*BH₃ → *BH₂ + *H on Mo(321) predosed with boron to 16.2 atoms nm⁻², surface cell area 1.11 nm² by rev-vdW-DF2 (remark: this method missed its lab check on clean surfaces' barriers; the barrier may be too high, as the path starts above the reactants' lowest state; the surface itself rearranges; the layer rearranges into a higher form than its reference, and a lower one may exist; the search may have missed a lower arrangement of the layer) → transition-state energy relative to the adsorbed reactant 0.65 eV, reverse activation energy relative to the separately adsorbed products 0.74 eV, transition-state level on the energy profile, with the gas-phase reactant as zero -2.10 eV, ETS(covered) − ETS(clean), both relative to the gas phase 0.75 eV
hydroxylated monoclinic HfO2(-111), with 2.3 terminal OH and 2.3 bridging OH per nm², C atom (in C16H40N4Ta; bonded to 2 H, N and C; one of 6 alike) of reacted Ta(NtBu)(NEt2)3 (turned into C16H40N4Ta (with H from the slab, on O)), coverage 0.57 per nm² by r2SCAN ΔSCF on r2SCAN+rVV10 geometries (remark: not checked against measurements; other products may be lower) → core-level C 1s binding-energy shift (relative to C bonded to 2 H, N and C in gaseous Ta(NtBu)(NEt2)3, a mean over 6 such atoms) -0.49 eV, initial-state part of the C 1s shift (relative to C bonded to 2 H, N and C in gaseous Ta(NtBu)(NEt2)3, a mean over 6 such atoms) 0.45 eV, final-state (screening) part of the C 1s shift (relative to C bonded to 2 H, N and C in gaseous Ta(NtBu)(NEt2)3, a mean over 6 such atoms) -0.94 eV
hydroxylated hexagonal La2O3(0001), with 10.0 OH per nm², band of the O-H stretch of OH bonded to three La (the lower in wavenumber of 2 such; one mode per cell) at the reacting site before the step O-H* + O-HfCl3* → (O)2HfCl2* + HCl (earlier: HfCl4 binds at O-H and loses Cl as HCl), 1.2 nm² cell by r2SCAN+rVV10 (remark: one of several forms of this termination) → average length of the bonds undergoing the stretching vibration 0.964 Å, axial component of the bond's Cartesian interatomic force constant 49.1 eV/Å²
wurtzite aluminium nitride, lithium incorporated on the aluminum sublattice adjacent to interstitial hydrogen (Li_Al–Hᵢ), charge -1, atom: Li with 1 H at 1.76 Å, 4 N at 1.92 to 2.36 Å and 3 Al at 2.56 to 2.57 Å, part of the defect by HSE06 ΔSCF on r2SCAN geometries (remark: such values missed their lab check, which had only other elements) → ΔEB(Li 1s) relative to Li_Al (q = -2) 0.92 eV
SiO₂ (amorphous, surface OH: 4.1 nm⁻²), band of the antisymmetric Si-O stretch of O bonded to two Si (one mode per cell) at the reacting site after the step O-H* + SiH3(NiPr2) → O-SiH3* + HNiPr2, cell area 1.5 nm² by rev-vdW-DF2 (remark: not checked against measurements; one small patch, and a learned potential made the glass; the product may have lower forms) → integrated IR absorption intensity per cell, polarised along the surface normal 120 km/mol
amorphous InZnO_x (In/Zn = 2/1), In atom (bonded to 5 O; 1.95 Å from the defect) at an O vacancy (charge +2; the missing O was bonded to 3 In; nearest metals In at 1.9 Å, In at 2.2 Å, In at 2.5 Å, In at 3.0 Å and In at 3.2 Å) by HSE06 on r2SCAN geometries (remark: such values missed their lab check, which had only other elements; a learned potential made the glass) → ¹¹⁵In NQCC (C_Q) 224 MHz
reaction Rh(MeCp)(chd)* + O* → Rh(MeCp)* + cyclo[CH(O)CHCH2CH2CHCH]* on Rh(211) precovered with 7.9 O per nm², 1.78 nm² cell, chd: 1,3-cyclohexadiene by r2SCAN+rVV10//rev-vdW-DF2 (remark: the same calculation in rev-vdW-DF2 missed its lab check on clean surfaces' barriers; the layer rearranges into a higher form than its reference, and a lower one may exist; an adsorbate's ring lies on the surface, and has nearly left its metal; the energy of spin polarization is rev-vdW-DF2's; the barrier may be too low, as DFT didn't follow the whole path; an earlier saddle may be higher; the slab's lower magnetic state isn't used) → activation barrier with respect to the separately adsorbed reactants 1.21 eV
purple gold (AuAl₂) (#225), dissolved Mo, element-rich limits at μi = μi(pure element) or where a vacancy formation energy reaches zero, other compounds neglected by RPBE on r2SCAN geometries (remark: the same calculation in r2SCAN missed its lab check; a moment differs between the k-meshes; may not be converged with the cell's size; this route is in doubt) → Au-rich equilibrium activation enthalpy of diffusion via V_Al, with its most stable site as the zero of energy 1.80 eV, equilibrium activation energy Q for diffusion via Al vacancies in the Al-rich limit, measured from its lowest-energy site 3.58 eV
TiN(001)/a-SiO₂/TiN(001) MIM structure with 1.7 added oxygen atoms per nm², N atom (bonded to 6 Ti at 2.06 to 2.19 Å; 2.0 Å from the defect's centre; 4.2 Å into the electrode from the electrode's other outer plane) at interstitial H (3.2 Å into the electrode from the electrode's outer plane) in a stack by PBEsol ΔSCF on r2SCAN geometries (remark: atoms' shifts narrowly missed their lab check; one small model of the interface) → XPS binding-energy shift of N 1s from the same atom's defect-free value -0.13 eV, ΔEB^initial(N 1s) vs. the same atom without the defect -0.04 eV, final-state relaxation contribution to the N 1s BE shift vs. the same atom with no defect -0.09 eV
a-Ta₂O₅ functionalized with OH at 4.7 groups/nm², surface O atom (bonded to 2 Ta, and to Al of the adsorbate; 1.7 Å below the adsorbate-free surface's top heavy atom) beside the adsorbed product of the step O-AlMe(OiPr)* + H2O → O-Al(OH)(OiPr)* + CH4 (earlier: AlMe2(OiPr) monomer binds at O-H and loses Me as CH4), 0.79 nm⁻² coverage by r2SCAN+rVV10 (remark: one small patch, and a learned potential made the glass; the surface is metastable, as it has a lower form; the product may have lower forms) → shortest O-Ta bond distance 2.01 Å, longest O–Ta bond length 2.11 Å, O(surface)-Al(adsorbate) bond distance 1.82 Å
amorphous Al₂O₃ (bare surface), one impact of a neutral 25 eV H atom, incidence angle 0° from the normal, aimed 0.1 Å from the highest Al, line passing an Al (0.5 Å below the top) at 0.10 Å and an O (at the top) at 1.69 Å, 0 K by r2SCAN molecular dynamics (remark: not checked against measurements; one trajectory, not a mean; a learned potential made the glass) → number of broken bonds remaining in the slab 0.00
monoclinic gallia, aluminum incorporated on the gallium sublattice adjacent to magnesium incorporated on the gallium sublattice (Al_Ga–Mg_Ga), most stable geometry for each charge state by HSEsol (remark: not checked against measurements) → relaxation volume ΔV_rel of the +1 charge state, Fermi energy at the valence band edge 1.7 Å³, ΔV_rel (q = +1, EF = EC) 8.8 Å³
amorphous oxide with a metal composition of In:Ga:Zn = 1:4:1, O atom (bonded to 1 In and 2 Ga at 1.88 to 2.05 Å), defect-free quenched configuration #3 by r2SCAN with semicore states (remark: such values missed their lab check; a learned potential made the glass) → ¹⁷O NMR quadrupolar coupling parameter C_Q 5.16 MHz
the reactant complex of the gas-phase protolysis RhCl2I + HI → RhClI2 + HCl, triplet by PW6B95-D3(BJ)//ωB97X-D3(BJ) (remark: not checked against measurements) → relative enthalpy ΔH at 298 K (isolated reactants taken as zero) -55.2 kJ mol⁻¹
reaction Al(MeCp)(CH3)2* → Al(CH3)2* + (MeCp)* on Al-terminated D023-ZrAl3(110) by r2SCAN+rVV10//rev-vdW-DF2 (remark: the same calculation in rev-vdW-DF2 missed its lab check; no saddle, as the path falls straight to the products) → proposed-path barrier height above the adsorbed initial state 0.15 eV, barrier along the proposed path, relative to the gas-phase reactant -1.53 eV
ScAl (Pm-3m), free-standing 0.45 nm diameter [110] nanowire, 4 atoms per repeat, as Al2Sc2, 300 K, current along the wire by RPBE on rescaled r2SCAN geometries (remark: not checked against measurements; functionals differ widely on its moments) → ballistic electrical conductance for a chemical potential shift of -0.2 eV 2.56 G₀, ballistic electrical conductance for a chemical potential shift of -0.1 eV 0.362 G₀, ballistic electrical conductance for a chemical potential shift of +0.1 eV 0.461 G₀, ballistic electrical conductance for a chemical potential shift of +0.2 eV 1.86 G₀
α-Ga₂O₃:Mo (R-3c) with Mo_Ga on 3.12% of Ga sites, 1.3×10²¹ cm⁻³, periodically repeated neutral dopants, lattice constants fixed at the undoped r2SCAN values, no SOC by r²SCAN (remark: not checked against measurements) → calculated mean in-gap impurity-band position ⟨EIB⟩ − E_VBM (majority spin) 2.80 eV, calculated energy of the in-gap impurity band bottom in the majority-spin channel with respect to the valence band edge 2.75 eV, calculated highest energy of the dopant-induced gap band in the majority spin channel with respect to the VBM 2.88 eV, in-gap impurity band filling (majority spin) 100 %, fraction of the majority-spin in-gap impurity band localized on Mo 79 %, in-gap IB weight on the NN atoms of Mo (majority spin, ↑) 13 %
Ni substituting for Sc at the Σ5 (310)[001] symmetric tilt grain boundary in L12 Al3Sc, 0.95 solute atoms per nm² by PBEsol + Landauer transport (remark: the same calculation in r2SCAN missed its lab check on pure metals' clean boundaries; may not be converged) → solute-induced increase in specific grain boundary resistance 0.3 fΩ m², Sharvin-corrected specific resistance 2.06 fΩ m², mean electron reflection probability 54.5 %, Landauer conductance divided by cross-sectional area 0.2646 ×10¹⁵ S/m²
β-Si3N4(0001) with 6.0 NH2 and 6.0 NH per nm², band of the bend of NH bonded to Hf and Si (one mode per cell) at the reacting site before the step N-Hf(NH2)(NEtMe)2* + NH3 → N-Hf(NH2)2(NEtMe)* + HNEtMe (earlier: Hf(NEtMe)4 binds at N-H and loses NEtMe as HNEtMe, then NH3 replaces the grafted group's NEtMe with NH2, releasing HNEtMe), 1.5 nm² cell by r2SCAN+rVV10 → portion of the band attributable to the stated motion 65 %
pseudomorphic Al0.25Ga0.75N on GaN(0001), N atom (bonded to 4 Ga at 1.95 to 2.08 Å; 3.0 Å from the defect's centre; 6.2 Å into the GaN from the interface at the N face (000-1) of GaN) at an N vacancy (charge -1; 6.2 Å into the GaN from the interface at the N face (000-1) of GaN) in a stack by HSE06 ΔSCF (remark: atoms' shifts narrowly missed their lab check; one small model of the interface; the alloy is an ordered stand-in) → XPS binding-energy shift of N 1s from the same atom's defect-free value -0.42 eV
the aqueous cleavage of the Si-O bond of Si(NH2)2(OH)-OSiH3 (a cluster model of silicon oxynitride) by H3PO4 with H3O⁺, 3 further explicit waters, etchant at 1 mol/L, its parts already together, associative path by ωB97M-V/SMD//B3LYP-D4 (remark: this method missed its lab check) → relative electronic energy of the pre-reactive complex (separated reactants set to zero) -96.4 kJ mol⁻¹, electronic energy ΔE of transition state 1 (hydrogen transfer and Si–O bond formation) referenced to the free reactants -82.7 kJ mol⁻¹, ΔEel (separated reactants → INT1 adduct) -126.9 kJ mol⁻¹, ΔE(TS2, H transfer) relative to separated reactants -96.3 kJ mol⁻¹, electronic energy of the second reaction intermediate (adduct) measured from the reactants at infinite separation -110.5 kJ mol⁻¹, electronic energy of TS3 (H transfer) relative to the separated reactants -95.2 kJ mol⁻¹
silicon (100) surface in the 2×1 reconstruction with one fluorine atom bonded to each dimer atom, C atom (in C4F5; bonded to 2 F and C; C-F 1.30 to 1.31 Å, C-C 1.34 Å) of reacted hexafluorobutadiene (split into C4F5 (on Si) and F (on Si)), 0.85 nm⁻² coverage by PBEsol ΔSCF on r2SCAN+rVV10 geometries (remark: its lab check passed, but had no case like this; other products may be lower; less sure, as electrons probably drifted into a level that the hole pulls down) → C 1s core-level binding energy (CLBE, from the surface's pre-adsorption vacuum level, aligned to one measured peak) 295.05 eV
monoclinic ZrO2 (P21/c), Hf on Zr's site next to Ta on Zr's site, charge +1, atom: Hf with 7 O at 2.05 to 2.29 Å, part of the defect by PBEsol ΔSCF on r2SCAN geometries (remark: such values missed their lab check, which had only other elements; the frozen core may make Hf's shifts 10 to 20% too large) → ΔEB(Hf 4f) relative to Hf_Zr (q = 0) 0.22 eV
the reaction CH2CHCCH* → CH2CHCC* + H* on Si/Ti-terminated C54-TiSi2(131) (axes a < b < c) by optB88-vdW//rev-vdW-DF2 (remark: not checked against measurements) → reaction energy for separately adsorbed reactants and products 0.31 eV
(111) face of bare gold, ordered monolayer of the amine C6H7N (R-NH2 → RNH2*, R = phenyl), molecular coverage 4.58 nm⁻², 2 per periodic cell by rev-vdW-DF2 (remark: this kind of calculation missed its lab check; without the herringbone reconstruction; no molecule is bonded to the surface) → monolayer height, measured from the uncoated surface's highest atom to the molecules' highest atom with H omitted 6.7 Å
adsorbed HCHO on Ru(0001) bearing 1.3 preadsorbed 1,1,1,5,5,5-hexafluoroacetylacetonate (hfac) groups per nm², 1.59 nm² cell, hfac: hexafluoroacetylacetonate by optB88-vdW//rev-vdW-DF2 (remark: the same calculation in rev-vdW-DF2 missed its lab check on clean surfaces; the clean surface's cell may differ in width) → weakening of adsorption relative to the clean surface (positive if weaker) -0.07 eV
surface reaction HCN* → CH* + N* over Si-terminated NbSi₂(101̄2) with a preadsorbed N density of 2.0 per nm², surface cell area 1.53 nm² by RPBE//rev-vdW-DF2 (remark: the surface itself rearranges; the search may have missed a lower arrangement of the layer; any barrier to entering the layer is left out) → transition-state level on the energy profile, with the gas-phase reactant as zero -0.23 eV
interstitial O near the interface of amorphous HfO2 on amorphous InGa3Zn2O8, 0.1 Å into the amorphous HfO2 from interface 2, bonded to 1 Hf + 2 O at charge +2, bonded to 2 Hf + 1 In at charge -2 by HISS (remark: one site in one model; a metastable level in HSE06; not converged with the cell's size; the same calculation in HSE06 missed its lab check) → defect level (-1/-2) above EV of a-InGa₃Zn₂O₈ 1.90 eV
monolayer α-In₂Se₃-type Al₂S₂Se whose planes run S, Al, S, Al, Se from the bottom, polar form: 4-fold metal down, uniform switching, fixed cell, starting 4-fold down and 6-fold up, s = path length over all atoms by r2SCAN+rVV10 (remark: not checked against measurements) → ΔV at s = 2.36 Å (vacuum above minus vacuum below) 0.28 V, ΔV at s = 2.72 Å (vacuum above minus vacuum below) 0.96 V, ΔV at s = 3.07 Å (vacuum above minus vacuum below) 1.46 V, ΔV at s = 3.43 Å (vacuum above minus vacuum below) 1.82 V, ΔV at s = 3.77 Å (vacuum above minus vacuum below) 2.06 V, ΔV at s = 4.1 Å (vacuum above minus vacuum below) 2.21 V
H₃O⁺-assisted cleavage of the Sn–O bond by HF in water for the Sn(OH)₂F-OSn(OH)₃ cluster model of SnO₂, via initial addition of the incoming ligand to the metal, 1 M etchant as a preformed complex, 3 added explicit waters by PBE0-D3(BJ)/SMD//B3LYP-D4 (remark: this method missed its lab check; includes the metal's uptake of water; the metal may hold too few waters; forms with a further bridge, which can be much lower, were left out) → reactant-complex free energy at 25 °C, referenced to the free reactants -110.1 kJ mol⁻¹
single F adatom on clean TaC(100) by r2SCAN+rVV10 (remark: this method missed its lab check on barriers) → lowest hopping diffusion barrier 1.208 eV
palladium monosilicide (PdSi) (#62), MnP prototype, b < a < c setting, [010] tensile loading, other stresses relaxed to zero by r²SCAN (remark: past the first instability in r2SCAN) → transverse strain perpendicular to the loading direction and to [100] at 15% tensile strain -7.1 %, transverse strain perpendicular to the loading direction and to [100] at 17.5% tensile strain -8.7 %, transverse strain perpendicular to the loading direction and to [100] at 20% tensile strain -10.6 %, transverse strain perpendicular to the loading direction and to [100] at 21.2% tensile strain -11.6 %, transverse strain perpendicular to the loading direction and to [100] at 22.5% tensile strain -12.8 %